Simulation summary

diffusion of the F interstitial or interstitialcy along the (10-12) twin boundary in WC-type TaN / r²SCAN (remark: not checked against measurements) / migration barrier (along [1-210]): 1.80 eV
bixbyite In2O3 (Ia-3), Hf on In's site next to N on O's site, charge 0, on the In site with 6 O at 2.13 to 2.23 Å, atom: In with 1 N at 2.13 Å and 5 O at 2.17 to 2.27 Å, 2.1 Å from the defect / r²SCAN / Bader charge of In (ground state): 1.87 e / change in the Bader charge of In (from the perfect crystal): -0.06 e
amorphous ternary oxide containing gallium and zinc in a mole ratio of 5 to 1, O atom (of those within 4 Å) whose 1s level changes most at an O vacancy holding one H (charge +1) / HSE06 on r²SCAN geometries (remark: such values missed their lab check; a learned potential made the glass; some sites include a lasting rearrangement of the glass) / size of the quadrupole coupling C_Q of ¹⁷O (mean over 24 sites): 5.24 MHz / size of the quadrupole coupling C_Q of ¹⁷O (lowest of 24 sites): 3.00 MHz / size of the quadrupole coupling C_Q of ¹⁷O (highest of 24 sites): 6.96 MHz / scatter (1σ) of the size of the quadrupole coupling C_Q of ¹⁷O (over 24 sites): 0.94 MHz / size of the quadrupole coupling C_Q of ¹⁷O (mean over the 9 sites where it's bonded to 2 Ga and 1 Zn): 5.24 MHz / size of the quadrupole coupling C_Q of ¹⁷O (mean over the 12 sites where it's bonded to 3 Ga): 5.48 MHz
pristine rutile GeO2(110) after adsorption of 1.9 HBr/nm², 1.07 nm^2 surface supercell / r²SCAN+rVV10 (remark: from a provisional projection; sensitive to the slab's thickness) / mean ICOHP of the intact back bonds to Ge before the modification (surface O bonded to 1 H of the added atoms): -7.64 eV / mean ICOHP of the intact back bonds to Ge after the modification (surface O bonded to 1 H of the added atoms): -5.27 eV